Computed values

Formula	Symmetry	System	Method	Heat of formation [eV/atom]
Hf1 N1 Zn1 Zr1	C2/m, no. 12	superlattice, 2/2 stacking	r2SCAN meta-GGA	-1.1
C1 Cu1 N1 Se1	R3m, no. 160	-	PET-OMAD-S (machine-learned potential)	0.3